Simulation summary

Task: estimate the mBJ+SOC result for AgTaO3 (Pm-3m) (on the lattice of KTaO3).
Answer: directional harmonic mean hole mass ⟨1/m_h*⟩⁻¹ 1.917 mₑ

Q: What does DFT-HSE06 give for Mg3Si2GeP6 (#5) (remark: doubtful)?
A: The directional harmonic mean hole mass ⟨1/m_h*⟩⁻¹ is 0.715 mₑ.

Task: estimate the DFT-PBEsol result for SrPbW2O8 (#82) (same cell size and shape as BaSrW2O8).
Answer: directional harmonic mean hole mass ⟨1/m_h*⟩⁻¹ 2.825 mₑ

Task: estimate the PBEsol+D3(BJ) result for zinc blende MgSe ([001], [110] shear strain component = +2.25%).
Answer: directional harmonic mean hole mass ⟨1/m_h*⟩⁻¹ 0.527 mₑ, E_strained − E_unstrained 0.873 meV/atom and stress in shear 0.490 GPa

Q: What does rev-vdW-DF2 give for MgCdSn2O4 (#25) (remark: doubtful)?
A: The directional harmonic mean hole mass ⟨1/m_h*⟩⁻¹ is 0.855 mₑ.

Q: What does DFT-r2SCAN give for Na3Ba3Sb2Bi (#189) (at 3 GPa)?
A: The directional harmonic mean hole mass ⟨1/m_h*⟩⁻¹ is 0.264 mₑ.

Task: estimate the DFT-r2SCAN result for ZnN6 (#5) ((001) biaxial strain, ε = -2%).
Answer: directional harmonic mean hole mass ⟨1/m_h*⟩⁻¹ 1.591 mₑ, E_strained − E_unstrained 2.647 meV/atom and mean in-plane normal stress in the tension-positive convention -1.083 GPa

Task: estimate the DFT (LDA) result for MgCd5SeTe5 (#156).
Answer: directional harmonic mean hole mass ⟨1/m_h*⟩⁻¹ 0.185 mₑ